Simulation summary

At the ωB97M-V//ωB97X-D3(BJ) level, gaseous Hf(NEtMe)2 (name: bis(ethylmethylamido)hafnium) shows a 2S+1 (ground state) of 1.
At the ωB97M-V//ωB97X-D3(BJ) level, gaseous MoCl2I (name: dichloroiodomolybdenum) shows a 2S+1 (ground state) of 4.
At the ωB97M-V//ωB97X-D3(BJ) level, gaseous Rh(hfac) (name: (hexafluoroacetylacetonato)rhodium) (remark: a ground state's spin is unsure) shows a 2S+1 (ground state) of 3.
According to ωB97M-V//PBE0-D3(BJ), gaseous Cu(hfac)2(py) (hfac: hexafluoroacetylacetonato, py: pyridine) has a ground-state 2S+1 of 2.
According to ωB97M-V//ωB97X-D3(BJ), gaseous Mo(NtBu)(OH) (name: (tert-butylimido)(hydroxo)molybdenum) has a 2S+1 (ground state) of 4.
According to ωB97M-V//ωB97X-D3(BJ), gaseous WCp⁺ (cation of: (cyclopentadienyl)tungsten) (remark: a ground state's spin is unsure; the ion may have a lower form) has a 2S+1 (ground state) of 5.
According to ωB97M-V//PBE0-D3(BJ), gaseous Ru(OAc)2 has a ground-state 2S+1 of 3.
At the ωB97M-V//ωB97X-D3(BJ) level, gaseous RhHF5 (remark: a species has a lower, rearranged form) shows a multiplicity of the electronic ground state of 4.
At the ωB97M-V//ωB97X-D3(BJ) level, gaseous VOF⁺ (cation of: fluorooxovanadium) shows a 2S+1 (ground state) of 2.
According to ωB97M-V//PBE0-D3(BJ), gaseous SiF2 has a ground-state 2S+1 of 1.
According to ωB97M-V//ωB97X-D3(BJ), gaseous MoOCl(NMe2) (name: chloro(dimethylamido)oxomolybdenum) (remark: a ground state's spin is unsure) has a 2S+1 (ground state) of 3.
According to ωB97M-V//ωB97X-D3(BJ), gaseous RuFCl2⁺ (cation of: dichlorofluororuthenium) (remark: a ground state's spin is unsure) has a 2S+1 (ground state) of 3.